We ran PBEsol ΔSCF on r²SCAN+rVV10 geometries on a surface Ni atom (bonded to 4 Si, and to C and Co of the adsorbate; 0.1 Å above the adsorbate-free surface's top heavy atom) beside intact adsorbed CoCp(CO)2 on bare Pnma-NiSi(010) (shortest cell edge along b) (adsorbate coverage of 0.89 per nm²) (remark: its lab check passed, but had no case like this; the thin slab distorts; the surface is metastable, as it has a lower form; partly dissociated, with a bond stretched by over 18%; its calibration, in a metal, may not carry over) and found that its Ni 2p3/2 binding energy (referenced to the Fermi level, calibrated to one measured line) is 853.02 eV.